monoclinic Pb6S5Se [C2/m, monoclinic], -1.6% uniaxial deformation along [100]
functional: r2SCAN meta-GGA
E_strain: 1.394 meV per atom
uniaxial normal stress (compression negative): -0.995 GPa

tetragonal MgCdCo2Ni2In2 [P-4m2, tetragonal]
functional: DFT (PBEsol)
unit cell dimension a: 4.311 Å
c: 6.145 Å
density: 8.747 g/cm^3
mean nearest-neighbour distance: 2.640 Å
shortest Ni nearest-neighbour distance: 2.633 Å
longest Ni bond length in the first coordination shell: 2.661 Å